{"compound": "rock-salt InN", "space_group": "Fm-3m", "method": "rSCAN", "remark": "doubtful: it includes the strain energy of another functional's geometry", "relative energy vs. the wurtzite polymorph [meV atom⁻¹]": 181.8}
{"compound": "BrClN₂Ti₂", "space_group": "Pmm2", "system": "-0.75% biaxial strain in the (001) plane", "method": "LDA", "cell volume per atom [Å³ per atom]": 16.3}
{"compound": "LiHgP", "space_group": "F-43m", "system": "+3% biaxial strain in the (111) plane", "method": "LDA (VWN)+SOC", "remark": "doubtful: the gap is so narrow that the bands may be crossed or inverted", "calculated band gap [eV]": 0.03}
{"compound": "PdFeCo3Ni3", "space_group": "P4mm", "method": "PBE", "DOS within ~0.2 eV of EF [states/eV per atom]": 1.032, "spin polarization around the Fermi energy [%]": -68.13, "highest spin magnetic moment among all atomic sites [μB]": 2.714}
{"compound": "Al₃AsBi₂", "space_group": "P3m1", "system": "on the lattice of Al3AsSb2", "method": "LDA", "remark": "without LO-TO splitting", "top zone-centre optical mode [cm⁻¹]": 374}
{"compound": "N₄TaTi₂Zr", "space_group": "C2/m", "method": "AM05", "DOS within ~0.2 eV of EF [states/eV per atom]": 0.411}
{"compound": "BiCuOSe", "space_group": "P4/nmm", "system": "-1% biaxial strain in the (110) plane", "method": "PBEsol", "perpendicular strain ε⊥ along the (110) normal [%]": 0.877}
{"compound": "HfPSbTi", "space_group": "P6̄m2", "system": "P3m1 order with 5% unlike pairs", "method": "SevenNet-l3i5 (machine-learned potential)", "bulk modulus [GPa]": 116}